Q: What does HSE06 give for Hf4SnO9 (space group C2, no. 5)?
A: The theoretical band gap is 4.71 eV.